Computed values

When an O atom (in C5H2F5O2; bonded to H and C, and to Al of the surface; donating an H bond to O) of reacted hexafluoroacetylacetone (enol) (split into C5H2F5O2 (on Al and N) and F (on Al)) on pristine AlN(101̄0) (adsorbate coverage of 1.08 per nm²) is calculated with HSE06 ΔSCF on r2SCAN+rVV10 geometries (remark: not checked against measurements; other products may be lower), the core-level O 1s binding-energy shift relative to O bonded to H and C in gaseous Hhfac is -1.02 eV.

We ran PBEsol ΔSCF on r2SCAN geometries on an O atom (bonded to 1 Al at 1.90 Å and 2 Hf at 2.00 to 2.12 Å; 2.7 Å from the defect's centre; 1.9 Å into the monoclinic HfO2(001) from the electrode's outer plane) at a Ti vacancy (in the electrode's outer plane) in a stack of m-HfO₂(001) between two Ti₃AlC(001) contacts (remark: atoms' shifts narrowly missed their lab check; one small model of the interface; atoms move off their sites; the stack's own moments are left out) and found that its change in the same atom's O 1s binding energy on introducing the defect is 0.26 eV, its ΔEB^initial(O 1s) vs. the same atom without the defect is 0.14 eV and its final-state contribution to the O 1s core-level shift relative to the same atom without the defect is 0.12 eV.